Computed values

YHf₂Al₆ (P6/mmm) | DFT-LDA | density of states within about 0.2 eV of the Fermi level: 0.333 states/eV per atom
Cs₃KRb₂Au₃I₃ (Cm) | r²SCAN | volume: 48.9 Å³/atom
AlZr₂Sn (I4/mmm) | HSE | volume: 20.5 Å³/atom
Al₅P₄As (I4̄m2), under 1 GPa pressure | vdW-DF3-opt1 | computed band gap: 1.44 eV
AgAlSe2 (P-4m2) | B3PW91 | computed band gap: 2.00 eV; vs expt.: AgAlSe2 (chalcopyrite, I-42d): band gap 2.55 eV
Cd3ZnO4 (P-43m) | MS-B86bl | volume: 15.7 Å³/atom
In₅P₄As (I4̄) | PBEsol+SOC | computed band gap: 0.25 eV
MoPt₂ (Immm), uniaxial [100] strain of -1% | PET-OMat-S (machine-learned potential) (remark: without LO-TO splitting) | highest zone-center phonon frequency: 178 cm-1